First-principles data

Q: What does r²SCAN give for Al substituting for Hf in a TiN(001)/monoclinic HfO$_2$(010)/TiN(001) stack (interface 1, m-HfO$_2$ side, 10.7 Å from the electrode's surface plane, site bonded to 7 O, 9.4×10¹³ /cm²) (remark: one site in one model; not checked against measurements)?
A: The ΔE$_f$ at the electrode E$_F$, fcc Al and hcp Hf as chemical-potential references is 1.64 eV.